First-principles data

WC run on Rb2K2BeAs2 in R-3m (remark: doubtful) finished: m_h* (harmonic average over directions) = 1.491 m₀
r²SCAN run on GaSiGe2C3N in Pm finished: m_h* (harmonic average over directions) = 0.545 m₀, Hill-averaged shear modulus G_H = 157.5 GPa, E_Hill = 374.0 GPa, mixing enthalpy with respect to Pm GaSi3C3N and Pm GaGe3C3N = 18.32 meV atom⁻¹, ν (Hill average) = 0.187, theoretical Vickers hardness (H_v, empirical model) = 23.78 GPa